{"compound": "W impurity in a Σ13 [001](510) symmetric tilt boundary of BCC Mo", "system": "substitutional at Mo site, 3.95 solute atoms/nm²", "method": "PBEsol + Landauer transport", "remark": "the same calculation in r2SCAN missed its lab check on pure metals' clean boundaries; the solute hardly binds there; the solute's site lies off the boundary plane; may not be converged", "impurity-induced excess boundary resistance (resistance × area) [fΩ m²]": 0.023, "areal resistance [fΩ m²]": 0.583, "mean electron reflectivity [%]": 42.6, "Landauer conductance per unit area [×10¹⁵ S/m²]": 0.7306}
{"compound": "Ti at the Σ11 (113)[1-10] symmetric tilt grain boundary in fcc Cu", "system": "substituting for Cu, 4.72 solute atoms per nm²", "method": "r2SCAN + Landauer transport", "remark": "this method missed its lab check on pure metals' clean boundaries; may not be converged", "impurity-induced excess boundary resistance (resistance × area) [fΩ m²]": 0.68, "areal resistance [fΩ m²]": 0.745, "mean electron reflectivity [%]": 45.8, "Landauer conductance per unit area [×10¹⁵ S/m²]": 0.6145}